DFT results

## orthorhombic NbMoS4 (niobium molybdenum sulfide) [Pmma], neutral Nb vacancy, 24-atom host supercell
PBE+D3(BJ) results
mean outward shift of the defect site's first shell of neighbours: 0.035 Å
largest shift of a host atom: 0.090 Å

## chalcopyrite zinc tin diarsenide(110), d_slab = 8.3 Å
optB88-vdW results
ionization potential: 4.91 eV

## L10 NiZn(110) [P4/mmm], d_slab = 9.6 Å
PBE results
density of states within about 0.2 eV of the Fermi level: 0.463 states/eV per atom

## triclinic SnGeSi10 [P1]
PET-OMat-S (machine-learned potential) results
volume: 21.7 Å³ per atom

## HfWC (hafnium tungsten carbide), (11-20) film, approx. thickness 8 Å, Zr instead of the outermost Hf
PBE results
density of states within about 0.2 eV of the Fermi level: 0.710 states/eV per atom

## rhombohedral ScInO3 (scandium indium oxide) [R-3]
PBEsol results
volume: 12.1 Å³ per atom

## CoNiGeSi [P21/m], (001) surface, 5.9 Å film
PBE results
mean distance to the nearest neighbour: 2.280 Å
distance between the film's outermost nuclei: 4.791 Å
shortest distance between two atoms: 2.267 Å

## trigonal SnSi2Ge3 [P3m1]
PBE0 results
theoretical widest gap near the Fermi level: 0.314 eV
theoretical gap between filled and empty levels: 0.314 eV

## Sc3AlN4 [P-43m]
PBE results
density: 3.325 g/cm³
mean distance to the nearest neighbour: 2.013 Å
lattice constant a: 4.774 Å
mean distance from Al to its 4 nearest neighbours: 1.957 Å
mean distance from Sc to its 4 nearest neighbours: 2.107 Å

## lead monosulfide, sheet
SCAN results
electron affinity: 2.87 eV

## tetragonal TiRuO4 (titanium ruthenium oxide) [P-42_1m], (100) face, d_slab = 4.7 Å
LDA results
remark: doubtful: it includes the strain energy of another functional's geometry
surface energy: 1.72 J/m²

## cubic BeZn3S4 (beryllium zinc sulfide) [P-43m]
PBE+U results
mean electron mass: 0.22 electron masses

## trigonal In2GaAs2Sb(11-20) [P3m1], d_slab = 4.3 Å
r2SCAN+D4 results
remark: doubtful: it includes the strain energy of another functional's geometry
surface energy: 0.46 J/m²

## monoclinic PtPdSe4 (platinum palladium selenide) [P2_1/c], (010) face, d_slab = 11.8 Å
PBEsol results
surface energy: 0.63 J/m²

## trigonal Hf3WAl2C2 (hafnium tungsten aluminum carbide) [P3m1], Si atom occupying a C lattice site (next to 3 Hf and 3 W), dopant: Si, 25%
PBE results
density of states within about 0.4 eV of the Fermi level: 0.411 states/eV per atom

## rhombohedral CSi3 [R-3m]
r2SCAN results
lattice constant a: 3.402 Å
lattice constant c: 35.18 Å

## tetragonal Ta-Ru-Al compound TaRu2Al [P4/mmm]
PBEsol results
density of states within about 0.4 eV of the Fermi level: 0.261 states/eV per atom

## rhombohedral Co3Ge2Se2 [R-3m]
PBEsol results
theoretical band gap: 0.00 eV

## Cu, (001) film, about 7 Å thick, with Ru for the outermost Cu
r2SCAN results
work function: 5.32 eV

## orthorhombic CoNi3Si8 (cobalt nickel silicide) [Cmmm], neutral Si self-interstitial, 24-atom supercell, referenced to the pure elements
WC results
remark: doubtful: it includes the strain energy of another functional's geometry
defect formation energy: 4.45 eV

## tetragonal ordered Hf0.25Ti0.75(110) [P4/mmm], d_slab = 6.4 Å
PBE results
mean distance to the nearest neighbour: 2.811 Å
distance between the film's outermost nuclei: 4.265 Å
shortest distance between two atoms: 2.753 Å

## rhombohedral AlBSb2 [R3m]
r2SCAN results
energy of formation: 0.25 eV per atom

## trigonal ordered Ga0.5Al0.5P(11-20) [P3m1], d_slab = 5.8 Å
LDA results
electron affinity: 4.67 eV

## Fe-Co compound FeCo2, (001) film, t_film ≈ 8 Å, surface ∥ parent {0001}_hex, Ru replacing the outermost Fe
r2SCAN results
density of states within about 0.2 eV of the Fermi level: 0.866 states/eV per atom
spin polarisation near the Fermi level: -41.36 %
largest spin moment on one atom: 2.836 μB